Calculated properties

With r2SCAN+rVV10, we obtain for gaseous GaFCl2 a dimerization energy per dimer, negative if bound of -1.77 eV.
Calculations on gaseous AlF2(NMe2) with HSE06-D3(BJ)//r2SCAN+rVV10 (remark: only r2SCAN+rVV10 has a lab check's verdict) yield a dimerization energy per dimer, negative if bound of -2.99 eV.
Calculations on gaseous InFBr2 with RPBE//r2SCAN+rVV10 (remark: only r2SCAN+rVV10 has a lab check's verdict) yield a dimerization energy per dimer, negative if bound of -1.33 eV.